Computed values

| Compound | Symmetry | Case | Theory | Remark | Mean electron effective mass [electron masses] |
|---|---|---|---|---|---|
| CdCl2 (cadmium chloride) | R-3m | 2D sheet, 1L nanosheet | vdW-DF-cx | - | 0.50 |
| alpha-germanium selenide | - | 2D sheet, 3-layer-thick film | LDA | - | 0.92 |
| GeMgO6SiZn | R3 | - | PBEsol | - | 0.30 |
| Si5Sn | Imm2 | - | r2SCAN | doubtful | 0.27 |
| In3GaSe4 | P3m1 | - | PBE+D3(BJ) | - | 0.08 |
| Fe2SbAsS2 | P21 | - | r2SCAN | - | 4.34 |
| Ga4P2SbAs | I-4 | - | LDA | - | 0.07 |
| BaSSe | Cc | - | GLLB-SC | - | 0.29 |
| 2H-AgInO2 | P63/mmc | - | PBEsol | doubtful: the gap is so narrow that the bands may be inverted | 0.30 |
| HfSn2GeSi2N8 | Pm | - | GLLB-SC | - | 0.33 |
| AlAs4Ga2In2P | Cm | - | PBEsol | - | 0.04 |
| Ba2SrHfTi2O9 | Cmmm | - | r2SCAN | doubtful: the result may have an error that comes from the set-up or the analysis | 0.75 |
| BiK2NbO6 | Fm-3m | - | r2SCAN | - | 0.25 |
| Sr2AlNbO6 (strontium aluminum niobate) | P4/mmm | - | rSCAN | doubtful | 0.43 |
| GeS2Sb2Te2 | R3m | - | rSCAN | doubtful: the gap is so narrow that the bands may be inverted | 0.10 |
| Ge3S3Sb2Te3 | Cm | - | r2SCAN | - | 0.17 |